Simulation summary

substitutional N at the O site in a-InGaZnO with In:Ga:Zn = 2:3:1, at an O site originally bonded to Ga at 1.86 Å, In at 2.05 Å, Ga at 2.23 Å by DD-PBE0 (remark: a learned potential made the glass; not checked against measurements, and a related check on crystals missed; a single hole may be bound too weakly; one site in one model; may include the glass's own relaxation) -> effective correlation energy U -0.49 eV
an O vacancy near the interface of amorphous HfO2 on monolayer WSe2, 2.0 Å into the amorphous HfO2 from interface 2, at a site bonded to 3 Hf by HSE06+D3(BJ) (remark: one site in one model; the defect moves or rebonds away from this site; a lower structure may be missing; this method missed its lab check) -> effective correlation energy U (charge +1) -2.11 eV
interstitial C near SiO$_{2}$ on the (0001) and (000-1) faces of 4H-SiC, depth 0.9 Å in a-SiO$_{2}$ from interface 2 with the C face (000$\bar{1}$) of 4H-SiC, bonding 2O+1Si (charge +1) and 2O+2Si (charge -2) by HISS (remark: one site in one model; includes a wider rearrangement of the stack; the defect moves or rebonds away from this site; not converged with the cell's size; its depth differs with its charge; the same calculation in HSE06 missed its lab check) -> effective correlation energy U (charge -1) 0.68 eV
a Si dangling bond (backed by two Si and one O) near the interface of HfO2 on Si(001), 0.6 Å into the Si from interface 2, the lower (001) face of Si against HfO2 by HISS (remark: one site in one model; the same calculation in HSE06 failed its lab check) -> effective correlation energy U (charge 0) 0.87 eV
interstitial O in amorphous In-Ga-Zn oxide (In:Ga:Zn = 10:1:1), at a site where it rests at charge 0 as a peroxide ion, with O bonded to In at 2.23 Å, In at 2.25 Å, and O bonded to Zn at 1.97 Å, In at 2.26 Å, In at 2.41 Å by DD-PBE0 (remark: a learned potential made the glass; not checked against measurements, and a related check on crystals missed; a single hole may be bound too weakly; one site in one model) -> effective correlation energy U -0.46 eV
O vacancy near the interface of monoclinic HfO$_{2}$(001) on amorphous SiO$_{2}$, depth 5.9 Å into m-HfO$_{2}$ measured from interface 1, 3 Hf neighbours by r²SCAN (remark: one site in one model; the same calculation in HSE06 missed its lab check) -> effective correlation energy U (charge +1) 0.53 eV, effective correlation energy U (charge 0) 1.24 eV, effective correlation energy U (charge -1) 0.16 eV
self-trapped hole center in the peroxide configuration (q = +2) in amorphous In-Ga-Zn oxide (1:1:2 cation ratio), located within a few Å of an O atom contributing to the VBM, whose bonds were originally 1.84 Å to Ga and 1.91 and 1.97 Å to Zn by HSE06 (relaxed in HSE06) (remark: a learned potential made the glass; not checked against measurements, and a related check on crystals missed; one site in one model) -> effective correlation energy U -0.37 eV
vacant O site near the interface of the HfO$_{2}$/SiO$_{2}$ stack on the (001) face of Si, depth 2.6 Å in a-SiO$_{2}$ from interface 4, the lower face of Si(001), with 2 Si nearest neighbours by TASK (remark: one site in one model; includes a wider rearrangement of the stack; not converged with the cell's size; the same calculation in HSE06 missed its lab check) -> effective correlation energy U (charge +1) 0.24 eV